formula, space group, case, method, result
Al₃P₂As, "P3m1, #156", -1.5% [0001] uniaxial strain, SevenNet-0 (machine-learned potential), strain energy 1.800 meV per atom; axial stress under uniaxial loading (tensile positive) -1.750 GPa
Ag6SnBi, Pmm2, -, PET-MAD-S 1.6 (machine-learned potential), polycrystalline shear modulus in the Voigt-Reuss-Hill approximation 15.95 GPa; Hill-averaged Young's modulus 45.00 GPa; ν (Hill average) 0.410; polycrystalline P-wave velocity 3.197 km s⁻¹; S-wave velocity of the polycrystalline material 1.247 km s⁻¹; Debye temperature Θ_D from the average sound velocity 155.8 K
scandium orthoarsenate (ScAsO₄), "I4̄, #82", at the lattice parameters of AlAsO₄, DFT (PBEsol), calculated band gap 4.52 eV
HfZrMoN₃, "P3m1, #156", (0001) plane strained biaxially by +2.4%, DFT-LDA, ε_⊥ (normal to the (0001) plane) -1.806 %